Simulation summary

compound  space group  system  method  remark  result
the gas-phase reaction Ir(hfac)(chd) → Ir(hfac) + chd  -  chd: 1,3-cyclohexadiene, hfac: hexafluoroacetylacetonato  a collision-limit estimate on PBE0-D3(BJ)  not checked against measurements  log10 of an upper bound on the high-pressure rate constant in s⁻¹ (200 °C) -26.1; log10 of an upper bound on the high-pressure rate constant in s⁻¹ (300 °C) -18.0; log10 of an upper bound on the high-pressure rate constant in s⁻¹ (400 °C) -12.3
quartz (O2Si)  P3221, No. 154  Sn_Si–O_i, q = 0, point group C1  r2SCAN  -  bond length O-O (at the defect) 1.514 Å; net spin moment 0 μB
clean TiN (100) facet  -  tetrakis(dimethylamido)molybdenum adsorbed on a full inhibitor layer of aniline (bound by aniline → C6H6N* + ½ H2; 4.5 per nm²), lateral cell area: 1.78 nm²  transition-state theory on r²SCAN+rVV10  not checked against measurements; its electronic state is in doubt; with estimated vibrations  log10 of the rate constant of molecular desorption in s⁻¹ (150 °C) 12.1
amorphous mixed oxide of indium, gallium and zinc in the atomic proportions 1:2:1  -  O atom (bonded to 2 In and 2 Ga; 3.67 Å from the defect) at an O vacancy (charge 0; the missing O was bonded to 1 In, 1 Ga and 1 Zn; nearest metals Ga at 1.6 Å, Zn at 1.8 Å, In at 2.0 Å, Zn at 3.4 Å and Ga at 3.5 Å)  r2SCAN  such values missed their lab check; a learned potential made the glass  quadrupole coupling C_Q of ¹⁷O 3.40 MHz; field-gradient asymmetry η 0.55
Hf0.5Zr0.5O2 in the tetragonal P42/nmc phase with 6.25% lutetium and 6.25% tantalum substitution on the cation sublattice  -  unstressed, disorder represented by a single Hf14Zr14Lu2Ta2O64 quasirandom cell  r²SCAN+rVV10  -  effective coordination number of Ta 4.9; mean bond length of Ta 1.958 Å; effective coordination number of O 3.2; mean bond length of O 2.137 Å
gaseous Co(acac)(CO)2  -  acac: acetylacetonato  r²SCAN-D4//PBE0-D3(BJ)  a ground state's spin is unsure  energy of the singlet relative to the triplet -16.8 kJ/mol
gas-phase dissociation TeH(NHMe) → Te(NHMe) + H  -  -  r²SCAN-D4//ωB97X-D3(BJ)  not checked against measurements  bond dissociation energy at 0 K 2.46 eV
freestanding 2H-MoS2 monolayer with one Mo vacancy  -  -  rev-vdW-DF2  not checked against measurements  formation energy when neutral (from bcc Mo) 7.11 eV; formation energy when neutral (Mo-rich) 7.11 eV; formation energy when neutral (S-rich) 4.44 eV
amorphous mixed oxide of indium, gallium and zinc in the atomic proportions 1:1:4  -  Zn atom (bonded to 5 O; 3.84 Å from the defect) at an O vacancy holding two H (charge +2; as one H on metal and a hydroxyl; the missing O was bonded to 2 Ga and 1 Zn; nearest metals Ga at 1.8 Å, Zn at 1.9 Å, Ga at 2.0 Å, Ga at 3.2 Å and Ga at 3.4 Å)  HSE06 on r²SCAN geometries  such values missed their lab check; a learned potential made the glass; the sign means little, as η is near 1  quadrupole coupling C_Q of ⁶⁷Zn -29.9 MHz
AlF adsorbed on the (110) facet of Al3Ti with Al as the terminating layer  -  -  rev-vdW-DF2  -  shortest bond from adsorbate Al to surface Ti 2.54 Å; shortest bond from adsorbate Al to surface Al 2.92 Å; Al-F bond length within the adsorbate 1.67 Å
InP  F-43m, No. 216  Al substituting for In at an intrinsic stacking fault (ISF) on (111), defect charge of 0  PBEsol on rescaled r²SCAN geometries (VASP)  not checked against measurements  segregation energy (on the site nearest the fault plane, negative if bound) 0.009 eV; segregation energy (on the lowest site near the fault, negative if bound) -0.005 eV
gaseous RhMe2  -  name: dimethylrhodium  ωB97M-V//ωB97X-D3(BJ)  -  ground-state spin multiplicity 2
distorted form of the adsorbate-free c-TaN(100) surface  -  surface Ta atom (bonded to 5 N, and to O of the adsorbate; 0.6 Å below the adsorbate-free surface's top heavy atom) beside intact adsorbed EtOH, adsorbed at an areal density of 0.65/nm²  r²SCAN ΔSCF on r²SCAN+rVV10 geometries  its lab check passed, but had no case like this; the thin slab distorts; the surface is metastable, as it has a lower form; the slab is probably too thin, so it may be 0.4 eV off  core-level Ta 4f7/2 binding-energy shift (relative to the substrate's own line) -0.07 eV; initial-state part of the Ta 4f7/2 shift (relative to the substrate's own line) -0.20 eV; final-state (screening) part of the Ta 4f7/2 shift (relative to the substrate's own line) 0.13 eV
diamond cubic Si  Fd-3m  N on Si's site next to Se on Si's site, charge +1, C3v symmetry, atom: the defect's N, with 3 Si as neighbours  r2SCAN  -  on-site force constant (stiffest axis, with all other atoms held) 19.5 eV/Å²; on-site force constant (middle axis, with all other atoms held) 19.1 eV/Å²; on-site force constant (softest axis, with all other atoms held) 6.38 eV/Å²
amorphous mixed oxide of indium, gallium and zinc in the atomic proportions 2:1:1  -  Ga atom (neighbours O at 1.83, 1.87 and 1.95 Å; H at 1.53 Å; nearest metal Zn at 2.78 Å; 1.53 Å from the defect) at an O vacancy holding one H (charge -1; as H on metal; the missing O was bonded to 1 Ga and 2 Zn; nearest metals Zn at 1.6 Å, Ga at 1.6 Å, Zn at 2.2 Å, Zn at 2.6 Å and In at 3.3 Å)  r²SCAN ΔSCF  not checked against measurements; a learned potential made the glass; the structure isn't a minimum in HSE06; it may ionize in a larger cell; metals trap two of the electrons, and in HSE06 such forms are almost never as stable as charge +1; without the cell's charged background, about 0.2 eV higher per unit of positive charge  core-level Ga 2p binding-energy shift (relative to its element's mean in the defect-free film) 0.22 eV
free-standing (010) slab of polar orthorhombic (Pca21) ZrO2 with 6 cation layers  -  polar axis along c, 1 O replaced by NH on each surface per 27 Å² cell  HSE06 on r²SCAN+rVV10 geometries  not checked against measurements; sensitive to the arrangement of H; the k-mesh can miss a band edge  ionisation energy (mean of both faces) 6.25 eV; electron affinity (mean of both faces) 2.47 eV; calculated band gap (counting any surface states) 3.78 eV
clean Mo(110)  -  inhibitor layer of trimethoxy(phenyl)silane (bound by SiPh(OMe)3 → SiC9H13O3* + ½ H2), lateral cell area: 1.54 nm²  optB88-vdW//r²SCAN+rVV10  r2SCAN+rVV10 missed its lab check on layers' densities and losses  saturation coverage (until sites run out or further molecules gain over 2.0 eV less than the first) 1.3 molecules per nm²
hexagonal CdS  -  C_S  r²SCAN+rVV10 with HSE06 band edges  -  zero phonon line (hole capture at charge -1) 1.15 eV; relaxation energy (hole capture at charge -1) 0.41 eV; mean phonon energy (hole capture at charge -1) 22 meV; lower bound on the Huang Rhys factor (hole capture at charge -1) 19.1; classical barrier to nonradiative capture (hole capture at charge -1) 0.33 eV; emission width at 300 K (hole capture at charge -1) 0.35 eV
gaseous BeH2⁺  -  doublet, in loosely held pieces, cation of: beryllium dihydride  ωB97X-D3(BJ)  -  shortest Be-H distance 1.894 Å; H-Be-H angle 23 degrees
otherwise H-terminated Ge(110)  -  reaction Ge2H6(g) → Ge2H5* + H* (dissociative adsorption) at two bonded surface atoms (bare Ge and bare Ge), 1.36 nm² slab cell  r²SCAN+rVV10  -  Ge-Ge distance at the transition state (a bond that the reaction forms) 3.04 Å; H-Ge distance at the transition state (a bond that the reaction forms) 1.68 Å; Ge-H distance at the transition state (a bond that the reaction breaks) 1.83 Å; lower bound on the transition state's imaginary frequency 269 cm-1
gas-phase dissociative ionization e⁻ + SnF4(NCMe) → SnF3(NCMe) + F⁺ + 2 e⁻  -  NCMe: acetonitrile  B2GP-PLYP-D3(BJ)//ωB97X-D3(BJ)  not checked against measurements  thermochemical threshold energy at 0 K 22.14 eV
half-Heusler NiSbZn  -  (001)-oriented single crystal, current in the (001) plane at 90° to [110], completely diffuse boundary scattering at the surfaces  r²SCAN + a Boltzmann size-effect model  not checked against measurements; its bulk resistivity comes from a calculation that missed its lab check  thin-film resistivity at 295 K (5 nm thick) 16.3 μΩ cm; thin-film resistivity at 295 K (10 nm thick) 12.3 μΩ cm; thin-film resistivity at 295 K (20 nm thick) 10.0 μΩ cm
reduced-density amorphous InGaZnO4 (ρ = 5.53 g cm⁻³)  -  Zn atom (bonded to 5 O; 2.50 Å from the defect) at an O vacancy (charge +2; the missing O was bonded to 2 In and 2 Zn; nearest metals In at 2.0 Å, Zn at 2.5 Å, In at 2.6 Å, Zn at 3.1 Å and Zn at 3.3 Å)  r2SCAN  such values missed their lab check; a learned potential made the glass; includes a lasting rearrangement of the glass  quadrupole coupling C_Q of ⁶⁷Zn -16.5 MHz; field-gradient asymmetry η 0.46
clean Ru(0001)  -  Cl atom (bonded to Mo) of intact adsorbed MoCl5, adsorbed at an areal density of 0.99/nm²  r²SCAN ΔSCF on r²SCAN+rVV10 geometries  its lab check passed, but had no case like this; a charge-transfer final state, so the main line may lie higher  core-level Cl 2p3/2 binding energy (from the Fermi level, calibrated to one measured line) 197.19 eV